compound	symmetry	theory	V/N [Å³/atom]
MoCo₂	Fd3̄m	MS0	12.2